Task: estimate the rev-vdW-DF2 result for neutral antisite Al on the Co sublattice in intermetallic TaCoAl2 in P4/mmm (supercell size: 32 atoms).
Answer: electronic density of states near the Fermi level (within about 0.4 eV) 0.446 states/eV per atom, spin polarization P close to the Fermi level 1.27 %, M_tot per cell 0.910 Bohr magnetons and largest on-site spin moment 0.217 Bohr magnetons

Q: What does PBEsol+SOC give for the vanadium oxide VO2 in Cmcm?
A: The electronic density of states near the Fermi level (within about 0.4 eV) is 0.453 states/eV per atom, the largest on-site spin moment is 1.643 Bohr magnetons and the maximum absolute m_orb over all atomic sites is 0.042 Bohr magnetons.

Q: What does HSE06 give for an In atom occupying a Nb lattice site (site 1 of 2) in Nb2W3Si3C8 in P3m1 (In doping level: 12.5%)?
A: The electronic density of states near the Fermi level (within about 0.4 eV) is 0.328 states/eV per atom.

Task: estimate the HSE12s result for Y8CN3 in R-3m.
Answer: electronic density of states near the Fermi level (within about 0.4 eV) 0.545 states/eV per atom

Q: What does rVV10 give for intermetallic V6IrGa in Pm-3?
A: The electronic density of states near the Fermi level (within about 0.4 eV) is 1.008 states/eV per atom.

Q: What does PBEsol give for ScZrNi2 in Fm-3m?
A: The electronic density of states near the Fermi level (within about 0.4 eV) is 0.908 states/eV per atom.

Task: estimate the SOGGA result for neutral antisite Sb on the Ga sublattice (5-fold site) in strontium platinum gallium antimonide Sr2Pt4Ga3Sb in P-4m2 (supercell size: 30 atoms).
Answer: electronic density of states near the Fermi level (within about 0.4 eV) 0.432 states/eV per atom

Task: estimate the PBEsol result for a Mo atom occupying a Nb lattice site in intermetallic NbV2 in Fd-3m (1 in every 8 substituted).
Answer: electronic density of states near the Fermi level (within about 0.4 eV) 1.198 states/eV per atom

Q: What does HSE06 give for the barium silver oxide BaAgO2 in Cmmm?
A: The electronic density of states near the Fermi level (within about 0.4 eV) is 0.132 states/eV per atom, the polycrystalline shear modulus in the Voigt-Reuss-Hill approximation is 48.79 GPa, the Hill-averaged Young's modulus is 124.5 GPa, the polycrystalline Poisson's ratio ν (Hill average) is 0.276, the longitudinal sound velocity vl (polycrystalline) is 4.783 km s⁻¹ and the aggregate shear-wave velocity VS is 2.663 km s⁻¹.

Q: What does HSE06 give for W substituting for Si in Nb5Si3 in P63/mcm (5.56% W)?
A: The electronic density of states near the Fermi level (within about 0.4 eV) is 0.426 states/eV per atom.

Task: estimate the LAK result for W6Si3CN2 in P2.
Answer: electronic density of states near the Fermi level (within about 0.4 eV) 0.368 states/eV per atom

Q: What does PBEsol give for the neutral Ti vacancy (site 1 of 4) in zirconium niobium titanium silicide ZrNbTi6Si8 in P2/m (supercell size: 32 atoms)?
A: The electronic density of states near the Fermi level (within about 0.4 eV) is 0.641 states/eV per atom.

Q: What does SG4 give for a Sc atom occupying a Sr lattice site in strontium lanthanum copper arsenide SrLaCu2As2 in P-3m1 (1 in every 4 substituted)?
A: The electronic density of states near the Fermi level (within about 0.4 eV) is 0.476 states/eV per atom.

Task: estimate the rVV10 result for intermetallic Mg4Pd3In in P4/mmm.
Answer: electronic density of states near the Fermi level (within about 0.4 eV) 0.340 states/eV per atom

Q: What does r²SCAN give for a Sb atom occupying a Nb lattice site in niobium chromium nitride NbCrN in P4/nmm (1 in every 8 substituted)?
A: The electronic density of states near the Fermi level (within about 0.4 eV) is 0.430 states/eV per atom.

Task: estimate the HSE06+D3(BJ) result for a Sn atom occupying a Te lattice site (site 1 of 3) in 1T'-TaTe2 (Sn doping level: 8.33%).
Answer: electronic density of states near the Fermi level (within about 0.4 eV) 0.338 states/eV per atom

Q: What does LDA give for Ni substituting for As in Cu3AsS4 in I-42m (1 in 5)?
A: The electronic density of states near the Fermi level (within about 0.4 eV) is 0.369 states/eV per atom.

Q: What does HSE06 give for intermetallic Ni2ZnSnPb3 in Cm?
A: The electronic density of states near the Fermi level (within about 0.4 eV) is 0.334 states/eV per atom and the mixing enthalpy with respect to R-3m Ni2ZnSn4 and R-3m Ni2ZnPb4 is 0.665 meV per atom.

Task: estimate the HISS result for a Ga atom occupying a Co lattice site in cobalt hafnium silicide Co2HfSi2 in I4/mmm (1 in every 10 substituted).
Answer: electronic density of states near the Fermi level (within about 0.4 eV) 0.282 states/eV per atom

Q: What does HSE06 give for the cobalt nickel silicide CoNi2Si3 in P21/m?
A: The electronic density of states near the Fermi level (within about 0.4 eV) is 0.148 states/eV per atom.

Q: What does r²SCAN give for an In atom occupying a Mo lattice site in lacunar spinel Mo4AlS8 in F-43m (1 in every 8 substituted)?
A: The electronic density of states near the Fermi level (within about 0.4 eV) is 0.246 states/eV per atom, the spin polarization P close to the Fermi level is -12.67 %, the M_tot per cell is 0.640 Bohr magnetons and the largest on-site spin moment is 0.142 Bohr magnetons.

Task: estimate the r²SCAN+D3(BJ) result for As substituting for Ge in ZrGe in Pnma (1 in 16).
Answer: electronic density of states near the Fermi level (within about 0.4 eV) 0.315 states/eV per atom

Task: estimate the r²SCAN result for the neutral Zn vacancy (site 1 of 3) in intermetallic Sc4IrZn3 in P4/mmm (supercell size: 32 atoms).
Answer: electronic density of states near the Fermi level (within about 0.4 eV) 0.600 states/eV per atom

Task: estimate the r²SCAN result for a neutral Sn vacancy in Y2SnN in R-3m (28-atom cell).
Answer: electronic density of states near the Fermi level (within about 0.4 eV) 0.387 states/eV per atom

Task: estimate the TASK result for Sc2SbTe in R3m.
Answer: electronic density of states near the Fermi level (within about 0.4 eV) 0.530 states/eV per atom

Q: What does HSE06 give for the neutral In vacancy (next to 6 In) in intermetallic CaPdIn4 in P21/m (supercell size: 24 atoms)?
A: The electronic density of states near the Fermi level (within about 0.4 eV) is 0.351 states/eV per atom.

Task: estimate the r²SCAN result for a P atom occupying a Se lattice site (6-fold site) in As8Se3 in R-3m (1 in every 12 substituted).
Answer: electronic density of states near the Fermi level (within about 0.4 eV) 0.104 states/eV per atom

Task: estimate the PBEsol result for the neutral Ba vacancy in barium silver gallium germanide BaAg2GaGe in P4/nmm (supercell size: 30 atoms).
Answer: electronic density of states near the Fermi level (within about 0.4 eV) 0.542 states/eV per atom

Q: What does WC give for intermetallic Hf2Co2Zn in Immm?
A: The electronic density of states near the Fermi level (within about 0.4 eV) is 0.840 states/eV per atom.

Q: What does r²SCAN+SOC give for Li substituting for Al in AlB2 in P6/mmm (1 in 24)?
A: The electronic density of states near the Fermi level (within about 0.4 eV) is 0.105 states/eV per atom.

Task: estimate the HISS result for a Zr atom occupying a Hf lattice site in hafnium vanadium carbide Hf3VC4 in Pm-3m (1 in every 12 substituted).
Answer: electronic density of states near the Fermi level (within about 0.4 eV) 0.219 states/eV per atom

Task: estimate the vdW-DF-cx result for Cl substituting for O (site 1 of 6) in monoclinic BaIrO3 in C2/m (1 in 18).
Answer: electronic density of states near the Fermi level (within about 0.4 eV) 0.475 states/eV per atom, spin polarization P close to the Fermi level -0.98 %, M_tot per cell 0.220 Bohr magnetons and largest on-site spin moment 0.097 Bohr magnetons